[r²SCAN] amorphous InGaZnO4 (cooled at 3 K/ps), Ga atom (bonded to 4 O; 3.84 Å from the defect) at interstitial H (charge -1; as H on metal; nearest metals Zn at 1.8 Å, Zn at 2.0 Å, Ga at 2.0 Å, Ga at 2.8 Å and Zn at 3.1 Å) (remark: not checked against measurements; a learned potential made the glass; usually not the lowest form at this charge; without the cell's charged background, about 0.2 eV higher per unit of positive charge; with the core hole its sign may differ): initial-state contribution to the Ga 1s binding energy shift from the average over Ga atoms in the defect-free film = -0.20 eV, initial-state gallium 1s core-electron binding energy minus that of the same atom without the defect = -0.05 eV